Crystal	Symmetry	Case	Functional	Result
nickel	#225	kink in the step along [011] on the (100) surface, unreconstructed, from the vicinal (11 -2 1) surface with kinks 7.3 Å apart and terraces 9.0 Å wide	GGA-PBEsol	drop in kink creation energy on geometry optimisation 19 meV; total coordination deficit per kink relative to the straight step (r_cut = 2.94 Å) 1
titanium(III) nitride	#225	kink in the step along [010] on the (100) surface, unreconstructed, from the vicinal (21 -1 5) surface with kinks 10.5 Å apart and terraces 8.8 Å wide, the sort of kink that has 0.5 more N atoms than the crystal and its terraces would have	GGA-PBEsol	drop in kink creation energy on geometry optimisation 495 meV; total coordination deficit per kink relative to the straight step (r_cut = 2.53 Å) 1